Computed values

compound; case; theory; remark; barrier height from the adsorbed reactant to the transition state [eV]
CH3C(O)NCH(ads) → CH3C(O)NC(ads) + H(ads) on the Ru(0001) surface; -; r2SCAN+rVV10//rev-vdW-DF2; the same calculation in rev-vdW-DF2 missed its lab check; 0.56
the reaction BHOC(CH3)(CHC(CH3)(O))* → acac* + BH* on Mo(110); acac: acetylacetonate; rev-vdW-DF2; this method missed its lab check; 0.94